Computed values

[transition-state theory on optB88-vdW//r2SCAN+rVV10] bare (110) face of tungsten, reaction Al(iBu)3 → Al(iBu)2* + iBu* (Al(iBu)3 = triisobutylaluminium) at a full inhibitor layer of aniline (bound by aniline → C6H6N* + ½ H2; 2.7 per nm²), cell footprint 1.48 nm², gas pressure set to 10 Pa (remark: not checked against measurements; an unconfirmed saddle; with estimated vibrations): log10 of the rate constant of the reaction from the adsorbed state in s⁻¹ (250 °C) = -18.6